DFT results

* wurtzite magnesium telluride in P6₃mc, (0001) in-plane biaxial strain of -1.5%: r2SCAN strain normal to the (0001) plane 1.215 %
* rhombohedral Sc₂PbTiO₆ in R3, (0001) in-plane biaxial strain of +3.6%: r2SCAN strain normal to the (0001) plane -2.913 %